Simulation summary

formula  symmetry  method  Debye temperature from elastic wave velocities [K]
NbW$_2$Mo$_4$  Fmmm  DFT-PBEsol  412.3